DFT (LDA) gives CdI2-type hafnium disulfide an electron band mass of 0.52 m_e.

PBE+D3(BJ) predicts that Bi2Sb4Se6Te3 [C2/m] has an electron band mass of 0.11 m_e.